Computed values

Task: estimate the r2SCAN+SOC + Boltzmann transport with a constant mean free path result for LaTiGe3 (lanthanum titanium germanide) (space group P6_3/mmc) (r2SCAN structure) (remark: not checked against measurements).
Answer: transverse orbital magnetoresistance Δρ/ρ at Bλ = 100 T nm (averaged over three axes) 3.1 %, transverse orbital magnetoresistance Δρ/ρ at Bλ = 1000 T nm (averaged over three axes) 57 %, relative resistivity change from orbital motion in a longitudinal magnetic field, averaged over three axes at Bℓ = 100 T nm 1.4 % and relative resistivity change from orbital motion in a longitudinal magnetic field, averaged over three axes at Bℓ = 1000 T nm 20 %

Q: What does r2SCAN (VASP) give for Bi on Si's site at the quadruple Shockley stacking fault (4,4) on (0001) in SiC (space group P63mc) (4H polytype, Zhdanov numbers counted towards the Si face, charge +1)?
A: The net atomic charge of Bi from Bader analysis, site nearest the fault plane is 1.3 e, the distance from Bi on the site closest to the fault plane to its nearest C neighbor is 2.139 Å, the distance of the Bi atom from its nominal position when occupying the site nearest the fault plane is 0.00 Å, the Bader charge on Bi in the bulk-like region far from the fault is 1.3 e, the d_min(Bi–C) far from the fault is 2.139 Å and the Bi off-site displacement (far from the fault plane) is 0.00 Å.

Task: estimate the one-shot HSE06 on r2SCAN+rVV10 orbitals and geometries result for a free-standing θ-Al2O3(100) slab (C2/m) with 6 cation layers (indexed on a 11.8 × 2.9 × 5.6 Å cell, at +2% biaxial strain, bare) (remark: this method missed its lab check; the k-mesh can miss a band edge).
Answer: ionisation energy I from bulk Ev (mean of top and bottom faces) 7.80 eV

Q: What does ωB97M-V/SMD//B3LYP-D4 give for the third intermediate in the aqueous cleavage of the Si-N bond of Si(NHSiH3)2(NH2)-NHSiH3 (a cluster model of silicon nitride) by acid hydrolysis with H3O⁺ (3 further explicit waters, etchant at 1 mol/L, associative path; at this point: adduct)?
A: The Wiberg bond order (WBO) of the silicon–nitrogen bond to the leaving group is 0.41, the net atomic charge of the silicon centre from intrinsic atomic orbitals is 1.74 e, the net atomic charge of the leaving N from IAO population analysis is -0.93 e and the new-bond Si–O Wiberg index is 0.74.

Q: What does HSE06-D3//r2SCAN+rVV10 give for SiI4 on an amorphous HfO2 film surface with [OH] = 6.7 nm⁻² (coverage 0.84 per nm², intact) (remark: not checked against measurements; one small patch, and a learned potential made the glass; at best metastable, as a reacted form is lower in r2SCAN+rVV10)?
A: The adsorbate binding energy Eb (more negative = stronger binding) is -2.01 eV.

Task: estimate the binary-encounter-Bethe (BEB) theory on Hartree-Fock orbitals with an ωB97M-V threshold result for gaseous Sb(CF3)Cl2 (name: dichloro(trifluoromethyl)antimony) (remark: not checked against measurements).
Answer: ionization rate constant Kiz for Maxwellian electrons at Te = 2 eV 1.8e-16 m³/s, ionization rate constant Kiz for Maxwellian electrons at Te = 3 eV 1.7e-15 m³/s, ionization rate constant Kiz for Maxwellian electrons at Te = 5 eV 1.3e-14 m³/s and ionization rate constant Kiz for Maxwellian electrons at Te = 10 eV 7.9e-14 m³/s

Q: What does r2SCAN on HSE06 geometries give for a Cu_Ga center in GaN (gallium nitride) (charge 0, spin 1, about Cs symmetry, nucleus: Ga with 4 N at 1.94 to 1.96 Å, 3.23 Å from the atom with the most spin) (remark: the isotropic part lacks core polarization; in a test radical the isotropic part was over 25% off the all-electron value)?
A: The isotropic hyperfine parameter a(⁶⁹Ga) is -21.8 MHz and the axial hyperfine coupling constant b of ⁶⁹Ga (with A∥ = a + 2b) is 1.24 MHz.

Q: What does r2SCAN give for Cl substituting for Co at the Σ3 (112)[1-10] symmetric tilt grain boundary in fluorite CoSi2 (0.96 solute atoms per nm²) (remark: not checked against measurements)?
A: The minimum E_seg with respect to an equivalent bulk CoSi2 site (negative if bound) is -0.53 eV.

Task: estimate the transition-state theory on ωB97M-V//PBE0-D3(BJ) result for the gas-phase reaction SiH3Me + HF → SiH3F + CH4 (remark: not checked against measurements; the barrier from the reactants' complex may be much higher).
Answer: base-10 logarithm of the per-molecule reaction rate in s⁻¹ at 200 °C and p(co-reactant) = 100 Pa -13.1, base-10 logarithm of the per-molecule reaction rate in s⁻¹ at 300 °C and p(co-reactant) = 100 Pa -10.3 and base-10 logarithm of the per-molecule reaction rate in s⁻¹ at 400 °C and p(co-reactant) = 100 Pa -8.3

Q: What does B2GP-PLYP-D3(BJ)//ωB97X-D3(BJ) give for gaseous Ru(EtCp)Et (name: ethyl(ethylcyclopentadienyl)ruthenium) (remark: not checked against measurements)?
A: The vertical ionisation energy (VIE) is 6.78 eV, the IE_ad is 6.41 eV, the vertical EA is 0.23 eV, the EA (adiabatic) is 0.44 eV and the anion VDE is 0.65 eV.

Q: What does HSE06 give for N_O in amorphous In-Zn oxide (In:Zn = 2:1) (remark: a learned potential made the glass; not checked against measurements, and a related check on crystals missed; a single hole may be bound too weakly)?
A: The site-to-site variation (standard deviation) of the +1/0 defect level is 0.47 eV, the site-to-site variation (standard deviation) of the 0/-1 defect level is 0.29 eV, the site-to-site standard deviation of the charge transition level ε(+1/0) relative to the VBM is 0.45 eV and the site-to-site standard deviation of the charge transition level ε(0/-1) relative to the VBM is 0.29 eV.

Task: estimate the r2SCAN result for an H atom (of a hydroxyl; nearest O at 0.967 and 2.04 Å; its O has Zn at 2.11 Å (which has 4 O), In at 2.22 Å (4 O), In at 2.26 Å (7 O)) at interstitial H (charge -1; as a hydroxyl; nearest metals Ga at 2.4 Å, In at 2.5 Å, In at 2.6 Å, Zn at 2.7 Å and In at 3.0 Å) in amorphous multicomponent oxide with In, Ga and Zn cations in a mole ratio of 2:1:1 (remark: such values missed their lab check, which had only other elements; a learned potential made the glass; it may ionize in a larger cell; metals trap two of the electrons, and in HSE06 such forms are almost never as stable as charge +1).
Answer: quadrupolar coupling C_Q(²H) 0.288 MHz and EFG asymmetry parameter η 0.04

Q: What does transition-state theory with Eckart tunneling on r2SCAN-D4//ωB97X-D3(BJ) give for the gas-phase protolysis Si(CH3)3(N(CH3)2) + HCl → SiCl(CH3)2(N(CH3)2) + CH4 (remark: the same calculation in ωB97M-V missed its lab check on rates)?
A: The log10 of the high-pressure-limit rate constant (cm³ molecule⁻¹ s⁻¹) at 100 °C is -29.7, the log10 of the high-pressure-limit rate constant (cm³ molecule⁻¹ s⁻¹) at 200 °C is -26.4, the log10 of the high-pressure-limit rate constant (cm³ molecule⁻¹ s⁻¹) at 300 °C is -24.2 and the log10 of the high-pressure-limit rate constant (cm³ molecule⁻¹ s⁻¹) at 400 °C is -22.6.

Q: What does r2SCAN give for 4H-SiC (P63mc) doped with 7.6×10²⁰ cm⁻³ Al (1.56% of the Si sublattice) (periodic array of neutral dopants, site beside 4 C (hexagonal), at the undoped r2SCAN lattice, site symmetry 3m, no spin-orbit coupling) (remark: not checked against measurements; another form is close in energy, and other methods may prefer it)?
A: The band velocity renormalization v/v_undoped at the Fermi surface (corrected for Brillouin-zone folding) is 0.94, the Fermi-surface spectral weight of the unfolded band is 83 %, the Al character of the band at the Fermi surface is 2.0 % and the projected weight of the undoped band on the atom to be replaced, at the Fermi surface is 0.4 %.

Q: What does HSE06 ΔSCF on r2SCAN geometries give for the Vac_Si-Al_Si complex in Si (charge +1, atom: Al with 6 Si at 2.77 to 2.83 Å, part of the defect) (remark: such values missed their lab check, which had only other elements; HSE06 may give another structure; one k-point can split like atoms by about 0.3 eV)?
A: The Al 2p XPS chemical shift vs. Al on the Si site (q = -1) is 2.18 eV.

Task: estimate the one-shot HSE06 on r2SCAN+rVV10 orbitals and geometries result for a Pca2_1 Hf0.5Zr0.5O2 (111) slab in vacuum (3 cation layers) (polar axis c, Hf and Zr in alternate planes, with 1 × (OH⁻ added on the positive face and H⁺ added on the negative face) per 45 Å² cell) (remark: this method missed its lab check; sensitive to the arrangement of H; the k-mesh can miss a band edge).
Answer: IP (bulk VBM, P⁺ surface) 7.73 eV and ionization energy (IE) from the bulk VBM at the face with negative polarization charge 7.31 eV